First-principles data

Task: estimate the PBE result for BaPd<sub>2</sub>PAs (Cm, #8).
Answer: density of states within about 0.4 eV of the Fermi level 0.392 states/eV per atom

Q: What does PBEsol give for a V<sub>O</sub><sup>×</sup> center (next to 2 Co, 1 Fe and 3 Li) in Li<sub>3</sub>FeCo<sub>2</sub>O<sub>6</sub> (C2/m, #12) (36-site supercell)?
A: The density of states within about 0.4 eV of the Fermi level is 0.280 states/eV per atom, the spin polarisation near the Fermi level is -42.89 %, the net spin moment of the cell is 11 μB and the largest spin moment on one atom is 3.614 μB.